DFT results

Crystal, Symmetry, Theory, Enthalpy of formation [eV/atom]
CaSnP2O8, "C2/m, no. 12", MACE-MPA-0 (machine-learned potential), -2.51